Simulation summary

Within ωB97M-V/SMD//B3LYP-D4, Si–Si bond rupture on H₂O attack in aqueous medium (silicon represented by the cluster SiF3–SiH2F) (in neat water with 3 additional explicit waters, associative route) (remark: this method missed its lab check) is found to have a Gibbs energy of the reactant complex relative to the separated reactants (25 °C) of 1.4 kJ/mol, a Gibbs energy of the first transition state relative to the separated reactants (Si-O forms and H transfer, 25 °C) of 43.2 kJ/mol, a Gibbs energy of the intermediate relative to the separated reactants (adduct, 25 °C) of 2.1 kJ/mol, a Gibbs energy of the second transition state relative to the separated reactants (Si-Si breaks and 3 H transfers, 25 °C) of 79.7 kJ/mol and a Gibbs energy of the product complex relative to the separated reactants (25 °C) of -107.6 kJ/mol.
Within LC-ωPBE-D3(BJ)/SMD//B3LYP-D4, the hydrolytic cleavage of the Si-O bond in aqueous Si(CH3)F2-OSiH3 (a cluster representing a low-k OSG dielectric) (in neat water with 3 additional explicit waters, associative route) (remark: this method missed its lab check) is found to have a Gibbs energy of the reactant complex relative to the separated reactants (25 °C) of 24.1 kJ/mol, a Gibbs energy of the first transition state relative to the separated reactants (Si-O forms, 25 °C) of 48.0 kJ/mol, a Gibbs energy of the intermediate relative to the separated reactants (adduct, 25 °C) of 44.0 kJ/mol, a Gibbs energy of the second transition state relative to the separated reactants (Si-O breaks and 3 H transfers, 25 °C) of 70.4 kJ/mol and a Gibbs energy of the product complex relative to the separated reactants (25 °C) of 29.0 kJ/mol.
Within PBE0-D3(BJ)/SMD//B3LYP-D4, the aqueous cleavage of the Hf-O bond of HfF3-OHf(OH)3 (a cluster model of HfO2) by OH⁻ (3 further explicit waters, etchant at 1 mol/L, hydrolysis) (remark: this method missed its lab check; includes the metal's uptake of water; the metal may hold too few waters; forms with a further bridge, which can be much lower, were left out) is found to have a Gibbs energy of the reactant complex relative to the separated reactants (25 °C) of -156.8 kJ/mol, a Gibbs energy of the transition state relative to the separated reactants (Hf-O breaks, 25 °C) of -94.7 kJ/mol and a Gibbs energy of the product complex relative to the separated reactants (25 °C) of -118.8 kJ/mol.
Within LC-ωPBE-D3(BJ)/SMD//B3LYP-D4, the aqueous oxidation of the Ge-Ge bond of Ge(OGeH3)2(GeH3)-GeH3 (a cluster model of germanium under its native oxide) by peracetic acid (3 further explicit waters, etchant at 1 mol/L, multistep oxidation) (remark: this method missed its lab check) is found to have a Gibbs energy of the reactant complex relative to the separated reactants (25 °C) of 11.4 kJ/mol, a Gibbs energy of the first transition state relative to the separated reactants (Ge-O forms and 4 H transfers, 25 °C) of 70.4 kJ/mol, a Gibbs energy of the intermediate relative to the separated reactants (adduct, 25 °C) of 32.2 kJ/mol, a Gibbs energy of the second transition state relative to the separated reactants (2 Ge-O bonds form, Ge-Ge breaks and O-O breaks, 25 °C) of 121.9 kJ/mol and a Gibbs energy of the product complex relative to the separated reactants (25 °C) of -372.6 kJ/mol.
Within ωB97M-V/C-PCM//B3LYP-D4, acidic Si–O hydrolysis (cluster: Si(CH3)2(OH)-OH, model for: low-k SiCOH, etchant: aq. H3O⁺) (3 added explicit waters, c(etchant) = 1 mol/L, along the associative path) (remark: this method missed its lab check; probably too high, as the hydronium must stay beside the bond) is found to have a Gibbs energy of the reactant complex relative to the separated reactants (25 °C) of 25.7 kJ/mol, a Gibbs energy of the intermediate relative to the separated reactants (adduct, 25 °C) of 71.5 kJ/mol and a Gibbs energy of the product complex relative to the separated reactants (25 °C) of 25.0 kJ/mol.
the aqueous cleavage of the Ge-Ge bond of Ge(OGeH3)(GeH3)2-GeH3 (a cluster model of germanium under its native oxide) by water (3 further explicit waters, in pure water, associative path) was studied in ωB97M-V/SMD//B3LYP-D4 (remark: this method missed its lab check), where its Gibbs energy of the reactant complex relative to the separated reactants (25 °C) equals 9.2 kJ/mol, its Gibbs energy of the first intermediate relative to the separated reactants (adduct, 25 °C) equals 137.4 kJ/mol, its Gibbs energy of the second transition state relative to the separated reactants (Ge-Ge breaks, 25 °C) equals 142.4 kJ/mol, its Gibbs energy of the second intermediate relative to the separated reactants (with the bond broken and a new group on the center, 25 °C) equals 135.0 kJ/mol and its Gibbs energy of the product complex relative to the separated reactants (25 °C) equals 12.9 kJ/mol.
Within ωB97M-V/SMD//B3LYP-D4, the aqueous TaO(OH)2-OTaO(OH)2 + HF + H3O⁺ reaction (Ta–O cleavage, Ta2O5 cluster model) (1 M pre-complexed etchant, +3 explicit H2O, new metal-ligand bond forms first) (remark: this method missed its lab check; includes the metal's uptake of water; the metal may hold too few waters; forms with a further bridge, which can be much lower, were left out) is found to have a Gibbs energy of the reactant complex relative to the separated reactants (25 °C) of -119.5 kJ/mol.
wet-etch hydrolysis of the Si-O bond of Si(CH2CH2CF3)(OH)2-OSiH3 by water with H3PO4 as helper (cluster stand-in for a low-k film or silane monolayer) (3 added explicit waters, c(etchant) = 1 mol/L, along the associative path) was studied in r2SCAN-D4/SMD//B3LYP-D4 (remark: this method missed its lab check), where its Gibbs energy of the reactant complex relative to the separated reactants (25 °C) equals 26.8 kJ/mol, its Gibbs energy of the first intermediate relative to the separated reactants (adduct, 25 °C) equals 74.1 kJ/mol, its Gibbs energy of the second intermediate relative to the separated reactants (adduct, 25 °C) equals 82.9 kJ/mol, its Gibbs energy of the third transition state relative to the separated reactants (Si-O breaks and H transfer, 25 °C) equals 81.4 kJ/mol and its Gibbs energy of the product complex relative to the separated reactants (25 °C) equals 37.6 kJ/mol.
aqueous Ge-Si scission with OH⁻ as the etching species (Ge(SiH3)(OH)2-SiH3 cluster for SiGe) (6 added explicit waters, c(etchant) = 1 mol/L, along the associative path) was studied in ωB97M-V/SMD//B3LYP-D4 (remark: this method missed its lab check), where its Gibbs energy of the reactant complex relative to the separated reactants (25 °C) equals 2.4 kJ/mol, its Gibbs energy of the first transition state relative to the separated reactants (Ge-O forms and 2 H transfers, 25 °C) equals 26.5 kJ/mol, its Gibbs energy of the first intermediate relative to the separated reactants (adduct, 25 °C) equals 17.4 kJ/mol, its Gibbs energy of the second transition state relative to the separated reactants (Ge-Si breaks, 25 °C) equals 68.3 kJ/mol, its Gibbs energy of the second intermediate relative to the separated reactants (with the bond broken and a new group on the center, 25 °C) equals 59.3 kJ/mol and its Gibbs energy of the third transition state relative to the separated reactants (H transfer, 25 °C) equals 69.6 kJ/mol.
Within ωB97M-V/C-PCM//B3LYP-D4, the wet-etch step in which aqueous OH⁻ with N(CH3)4⁺ cleaves the Ge-Ge bond of Ge(OH)3-GeH3 (cluster model of Ge) (with 3 extra water molecules treated explicitly, 1 mol L⁻¹ preassembled etchant, via an associative pathway) (remark: this method missed its lab check) is found to have a Gibbs energy of the reactant complex relative to the separated reactants (25 °C) of -8.6 kJ/mol, a Gibbs energy of the first transition state relative to the separated reactants (Ge-O forms, 25 °C) of 16.2 kJ/mol, a Gibbs energy of the first intermediate relative to the separated reactants (adduct, 25 °C) of -8.0 kJ/mol, a Gibbs energy of the second transition state relative to the separated reactants (Ge-Ge breaks, 25 °C) of 31.0 kJ/mol, a Gibbs energy of the second intermediate relative to the separated reactants (with the bond broken and a new group on the center, 25 °C) of 29.0 kJ/mol and a Gibbs energy of the third transition state relative to the separated reactants (H transfer, 25 °C) of 49.9 kJ/mol.
acid hydrolysis of the Si–N bond in the silicon nitride cluster model SiF3-NHSi(NH2)3 by H3O⁺ in aqueous solution (3 added explicit waters, c(etchant) = 1 mol/L, along the associative path) was studied in ωB97M-V/C-PCM//B3LYP-D4 (remark: this method missed its lab check), where its Gibbs energy of the reactant complex relative to the separated reactants (25 °C) equals -11.1 kJ/mol, its Gibbs energy of the first transition state relative to the separated reactants (Si-O forms, 25 °C) equals -0.7 kJ/mol, its Gibbs energy of the first intermediate relative to the separated reactants (adduct, 25 °C) equals -23.7 kJ/mol, its Gibbs energy of the second intermediate relative to the separated reactants (adduct, 25 °C) equals -44.7 kJ/mol, its Gibbs energy of the third transition state relative to the separated reactants (H transfer, 25 °C) equals -5.9 kJ/mol and its Gibbs energy of the third intermediate relative to the separated reactants (adduct, 25 °C) equals -34.9 kJ/mol.
aqueous Zr-O scission with HF2⁻ as the etching species (Zr(OH)F2-OZr(OH)3 cluster for ZrO2) (3 additional explicit water molecules, 1 M etchant, pathway in which the metal first binds the incoming group) was studied in r2SCAN-D4/SMD//B3LYP-D4 (remark: this method missed its lab check; includes the metal's uptake of water; the metal may hold too few waters; forms with a further bridge, which can be much lower, were left out), where its Gibbs energy of the reactant complex relative to the separated reactants (25 °C) equals -81.6 kJ/mol, its Gibbs energy of the first transition state relative to the separated reactants (Zr-F forms and H transfer, 25 °C) equals -67.6 kJ/mol, its Gibbs energy of the first intermediate relative to the separated reactants (with the bond whole and a new group other than water on the metal, 25 °C) equals -134.1 kJ/mol, its Gibbs energy of the second transition state relative to the separated reactants (Zr-F forms, Zr-O breaks and H transfer, 25 °C) equals -103.7 kJ/mol, its Gibbs energy of the second intermediate relative to the separated reactants (with the bond whole and a new group other than water on the metal, 25 °C) equals -159.4 kJ/mol and its Gibbs energy of the third transition state relative to the separated reactants (Zr-O breaks, 25 °C) equals -117.1 kJ/mol.